Calculated properties

AlNbO4 in I41md
functional: HSE
calculated direct gap Eg^dir: 3.66 eV

AgPtO2 in P2/m
functional: HSE
minimum vertical separation between the two lowest conduction bands near the CBM (HSE06, up to 5 eV): 1.44 eV

ZrNbB2(001) in Amm2
functional: RPBE
N adsorption energy (RPBE): -2.51 eV

LiPmSb2 in P4/nmm
functional: r²SCAN+rVV10
crystal density: 6.54 g/cm³
energy above the convex hull of competing phases: -22 meV/atom
density of states at the Fermi energy: 0.24 per eV per atom

KAgCO3(010) in Ibca
functional: r²SCAN
surface energy γ: 0.22 J/m²

Zn2In2O5 in R3m
functional: HSE06 (on a learned potential's structures, which DFT didn't relax again where its forces were small, with any size correction from that potential's own relaxations, and in HSE06's lattice)
copper interstitial migration energy along the most favorable pathway (HSE06): 0.492 eV

Na2Zn2S3 in P2_1/c
functional: the study of doping limits (r²SCAN, against HSE06's band edges)
n-type doping limit below the CBM: 0.96 eV

CaB4S7 in Pmn2_1
functional: HSE
calculated energy band gap: 3.77 eV

Mg2TeSe in R3m, (11-20) surface
functional: r²SCAN
molecular H2 adsorption energy (DFT, r2SCAN): -0.11 eV

Lu6WO12 in R-3
functional: r²SCAN
crystal density: 9.67 g/cm³
energy above the convex hull of competing phases: -9 meV/atom
cohesive energy per atom: 7.13 eV/atom

Sc2AsSe(10-11) in P6_3/mmc
functional: r²SCAN
surface energy γ: 1.05 J/m²

Ca3MgTe4 in R-3m
functional: r²SCAN+U ΔSCF, scaled to measurement
estimated E_abs (Ce³⁺, lowest 4f→5d): 2.51 eV